Simulation summary

* charge-compensated Y/Sc co-doped polar orthorhombic Hf0.5Zr0.5O2 (Pca2_1) with Y on 3.12% and Sc on 3.12% of cation sites and vacancies on 1.56% of O sites, fully relaxed at zero stress, one Hf15Zr15YScO63 special quasirandom structure, uniform switching path that exchanges the polar and spacer layers: r²SCAN (remark: not checked against measurements) energy difference between the reversed and initial states at fixed dopant positions 17.1 meV per formula unit, ½ΔP on switching, c-axis component 47.6 μC/cm²